Simulation summary

* reaction Co(iPr-amd)2* → Co(CH3CH(CH2)NC(CH3)NCH(CH3)CH3)(iPr-amd)* + H* on Co(0001), iPr-amd: N,N'-diisopropylacetamidinate: optB88-vdW//rev-vdW-DF2 (remark: the same calculation in rev-vdW-DF2 missed its lab check) forward activation barrier from the adsorbed reactant 1.03 eV, ETS − E(gas-phase reactant) -2.19 eV
* an isolated pair of neutral C and N atoms, lowest electronic state found, relative to the separate atoms: scalar-relativistic LDA (remark: not checked against measurements) two-body interaction energy at 0.25 Å separation 656.7 eV, two-body interaction energy at 0.3 Å separation 440.6 eV, two-body interaction energy at 0.35 Å separation 311.3 eV, two-body interaction energy at 0.4 Å separation 229.5 eV, two-body interaction energy at 0.45 Å separation 172.2 eV, two-body interaction energy at 0.5 Å separation 127.4 eV